Formula	Case	Functional	Remark	Standard Gibbs energy change at 25 °C [kJ/mol]
aqueous conversion of [Co(CH2N5)(OH)(H2O)3] (trigonal bipyramidal, quartet, ligand bound by 1 ring N) to [Co(CH2N5)(OH)(H2O)2] (tetrahedral, quartet, ligand bound by 1 ring N)	balanced by liquid water; ligand, in any protonation state: 5-aminotetrazolate	PBE0-D3(BJ)/SMD//B3LYP-D4 with no outer waters	not checked against measurements	-1.8
aqueous conversion of [Cu(C3H4N2)(H2O)3]⁺ (roughly seesaw, singlet, ligand bound by 1 ring N, protonated at ring N) to [Cu(C3H4N2)(H2O)]⁺ (linear, singlet, ligand bound by 1 ring N, protonated at ring N)	balanced by liquid water; ligand, in any protonation state: pyrazole	r2SCAN-D4/SMD//B3LYP-D4 with no outer waters	not checked against measurements	-1.5
aqueous conversion of [Fe(NO3)(OH)(H2O)4]⁺ (octahedral, sextet, ligand bound by 1 O) to [Fe(NO3)(OH)(H2O)3]⁺ (octahedral, sextet, ligand bound by 2 O)	balanced by liquid water; ligand, in any protonation state: nitrate	LC-ωPBE-D3(BJ)/SMD//B3LYP-D4 with no outer waters	not checked against measurements; a structure keeps a stray imaginary mode	-4.7
the aqueous conversion of [ScF2(H2O)4]⁺ (octahedral, singlet) to [ScF2(H2O)6]⁺ (dodecahedral, singlet)	balanced by liquid water	ωB97M-V/SMD//B3LYP-D4 with 12 explicit outer waters and a learned potential's vibrations	not checked against measurements; unsure by about 10 kJ/mol	36.0
aqueous conversion of [Ce(H3SiO4)(OH)(H2O)6]⁺ (square antiprismatic, doublet, ligand bound by 1 O, protonated at O ×3) to [Ce(H2SiO4)(H2O)7]⁺ (dodecahedral, doublet, ligand bound by 1 O, protonated at O ×2)	balanced by liquid water; ligand, in any protonation state: silicate	PBE0-D3(BJ)/SMD//B3LYP-D4 with no outer waters	not checked against measurements	20.5
the aqueous conversion of [In(C2H3N)(H2O)5]³⁺ (octahedral, singlet, ligand bound by 1 N) to [In(C2H3N)(H2O)6]³⁺ (pentagonal bipyramidal, singlet, ligand bound by 1 N)	balanced by liquid water; ligand, in any protonation state: acetonitrile	ωB97M-V/SMD//B3LYP-D4 with no outer waters	not checked against measurements	18.8
aqueous conversion of [Co(C4H5O6)(H2O)4]⁺ (octahedral, quartet, ligand bound by 1 alcohol OH and 1 carboxyl O, protonated at alcohol O, carboxyl O and coordinated alcohol O) to [Co(C4H5O6)(H2O)3]⁺ (octahedral, quartet, ligand bound by 2 alcohol OH and 1 carboxyl O, protonated at carboxyl O and coordinated alcohol O ×2)	balanced by liquid water; ligand, in any protonation state: L-tartrate	PBE0-D3(BJ)/SMD//B3LYP-D4 with no outer waters	not checked against measurements	12.1
the aqueous conversion of [Zn(NH3)2(H2O)4]²⁺ (octahedral, singlet) to [Zn(NH3)2(H2O)2]²⁺ (tetrahedral, singlet)	balanced by liquid water	LC-ωPBE-D3(BJ)/SMD//B3LYP-D4 with no outer waters	not checked against measurements	-15.1